Calculated properties

With DFT-LDA, we obtain for Ag2Bi2Se3S [Imm2] (on the lattice of Na2Bi2Se3S) a mean distance to the closest neighbouring atom of 2.810 Å and a ⟨dNN⟩ (Ag site, 6-fold coordination) of 2.901 Å.